We ran rev-vdW-DF2 on ilmenite-type magnesium metagermanate (space group No. 148) and found that its energy difference ΔE with respect to the P4mm phase is -298.2 meV/atom.
When STO (space group No. 38) is calculated with GGA-PBEsol, the energy difference ΔE with respect to the P4mm phase is -0.04 meV/atom.